Calculated properties

| Crystal | Symmetry | System | Functional | Remark | Result |
|---|---|---|---|---|---|
| Mg1 Pb3 S4 | #12 | - | DFT-LDA | - | volume 22.8 Å³ per atom |
| Ca1 Mg2 Sb2 | #164 | at 8 GPa | HSE06@PBE | - | calculated smallest direct gap 2.052 eV |
| As2 B1 Ga1 In2 Sb2 | #25 | cell parameters taken from In2GaBSb2P2 | LAK | - | density of states within about 0.2 eV of the Fermi level 0.071 states/eV per atom |
| Cs1 Ni2 O4 Rb3 | #38 | - | r2SCAN50 | - | largest spin moment on one atom 1.686 μB; energy of mixing from Cs2NiO2 and Rb2NiO2 in the I4/mmm structure 8.618 meV/atom |
| F6 Pd1 Sr1 | #225 | under biaxial strain of +1% in the (001) plane | r2SCAN meta-GGA | - | volume 20.3 Å³ per atom |
| HRhS2 | Pmn21 | - | rVV10 | - | volume 16.3 Å³ per atom |
| Ca1 Cd1 Te2 | #123 | - | r2SCAN meta-GGA | - | volume 30.5 Å³ per atom |
| Mg2 S1 Se1 | #115 | - | DD-PBE0 | - | calculated smallest direct gap 4.364 eV |
| Ta2Nb2CN | P-3m1 | on the lattice of Ta2Mo2CN | HSE06 hybrid DFT | - | density of states within about 0.2 eV of the Fermi level 0.289 states/eV per atom |
| RbNaIn2Br4 | P2/m | - | DFT (PBEsol) | - | hole mass (harmonic mean over directions) 1.208 m_e; shear modulus (Hill average) 7.05 GPa; Young's modulus (Hill average) 18.78 GPa; Poisson's ratio (Hill average) 0.331; longitudinal speed of sound in a polycrystal 2.645 km/s |
| Al1 Nb1 O6 Pb2 | #87 | - | HSE06 hybrid DFT | - | calculated band gap 3.65 eV |
| Ag1 Al1 Cu1 Pt1 | #216 | - | DFT (PBEsol) | doubtful: the cell is unstable against strain in DFT | elastic constant C11 157.9 GPa; elastic constant C12 173.7 GPa; elastic constant C44 53.14 GPa |